Simulation summary

PBEsol gives TiMoGe4 (titanium molybdenum germanide) in Pmn2_1 a density of states within about 0.4 eV of the Fermi level of 0.563 states/eV per atom and an energy of mixing from TiGe2 and MoGe2 in the Pnma structure of 53.80 meV/atom.
HSE06 predicts that CuFeCoGe2 (copper iron cobalt germanide) in Pmma has a density of states within about 0.4 eV of the Fermi level of 0.284 states/eV per atom, a shear modulus (Hill average) of 105.4 GPa, a Young's modulus (Hill average) of 266.7 GPa and a Poisson's ratio (Hill average) of 0.265.
HSEsol predicts that I substituting for Se in Pd5HgSe (palladium mercury selenide) in P4/mmm (sublattice concentration 1/4) has a density of states within about 0.4 eV of the Fermi level of 0.250 states/eV per atom.
r2SCAN+D3(BJ)-ATM gives Sn substituting for In in Ti-Ag-Zn-In compound TiAgZnIn in P4mm (sublattice concentration 1/8) a density of states within about 0.4 eV of the Fermi level of 0.514 states/eV per atom.